α-cristobalite SiO2 (101) with silanol number αOH = 4.9 nm⁻² (single silanols), C atom (in C12H15HfO; bonded to H, 2 C and Hf; one of 8 alike) of the adsorbed product of the step O-Hf(MeCp)2(OMe)* + H2O + H2O → O-Hf(MeCp)2(OH)* + MeOH + H2O (earlier: Hf(MeCp)2Me(OMe) binds at O-H and loses Me as CH4), surface coverage 0.61 nm⁻² / r²SCAN on r²SCAN+rVV10 geometries (remark: the product may have lower forms) / ground-state QTAIM charge of C -0.21 e / Bader charge on core-ionised C, counting the hole's positive charge -1.29 e / Bader electron gain ΔN of the adsorbate in response to core ionization (overestimates the transferred charge) 0.10 / peak-to-peak variation of the initial-state carbon 1s shift among like atoms 0.42 eV